{"formula": "BAs", "sg": "F-43m", "case": "coherent twin boundary on (111), a rotation twin, under 3% tensile strain along the plane's normal, counting the work against that constant stress, repeated every 34 Å", "xc": "HSE06 on r²SCAN geometries", "remark": "not checked against measurements", "calculated band gap of the unfaulted crystal [eV]": 1.767}
{"formula": "InP", "sg": "F-43m", "case": "extrinsic (extra-plane) stacking fault on (111), with a periodicity of 55 Å", "xc": "HSE06 on r²SCAN geometries", "calculated band gap of the unfaulted crystal [eV]": 1.350}
{"formula": "GaSb", "sg": "F-43m", "case": "intrinsic stacking fault (ISF) on (111), biaxially compressed by 2% in the plane, recurring with a period of 50 Å", "xc": "HSE06 on r²SCAN geometries", "remark": "not checked against measurements", "calculated band gap of the unfaulted crystal [eV]": 0.901}
{"formula": "GaN", "sg": "F-43m", "case": "three-layer (111) twin lamella, two interfaces together, periodic repeat of 55 Å", "xc": "HSE06 on r²SCAN geometries", "remark": "not checked against measurements", "calculated band gap of the unfaulted crystal [eV]": 3.017}